Task: estimate the DFT (LDA) result for ZrTi3Se8 (P-3m1).
Answer: calculated band gap 0.00 eV

Q: What does DFT-HSE06 give for Au6In (R-3)?
A: The calculated band gap is 0.00 eV.

Q: What does mBJ give for wurtzite ZnS?
A: The calculated band gap is 3.85 eV.
When ZnS (P63mc) is measured, the band gap is 3.91 eV (2H, 2 K, gap at Gamma).

Q: What does DFT-HSE06 give for the BeCdSe2(010) surface (Pmc21) (t_film = 13.9 Å)?
A: The calculated band gap is 2.66 eV.

Q: What does DFT-HSE06 give for the K2CdCl4(100) surface (C2/m) (t_film = 17.2 Å)?
A: The calculated band gap is 5.03 eV.

Q: What does DFT-r2SCAN give for Sr2AuN (R3m)?
A: The calculated band gap is 0.81 eV.

Q: What does PBEsol+SOC give for the (111) surface of NbW (Fd-3m) (14.8 Å film)?
A: The calculated band gap is 0.00 eV.

Q: What does DFT (LDA) give for MgBe2Hg9S6Te6 (Cm)?
A: The calculated band gap is 0.00 eV.

Task: estimate the DFT-HSE06 result for the (101) surface of ZrTa2Al4 (I4/mmm) (12.6 Å film).
Answer: calculated band gap 0.00 eV

Task: estimate the HISS result for the TbAgTe2(100) surface (P-421m) (t_film = 3.5 Å) (remark: not the ground state).
Answer: calculated band gap 1.71 eV

Q: What does HISS give for a film with its surfaces parallel to the (110) planes of CaZnIn4 (roughly 13 angstroms thick, using the ordered phase's crystallographic axes, outermost calcium atoms replaced by lithium)?
A: The calculated band gap is 0.00 eV.

Task: estimate the DFT-HSE06 result for the YHfN2(11-20) surface (R-3m) (t_film = 9.8 Å).
Answer: calculated band gap 0.00 eV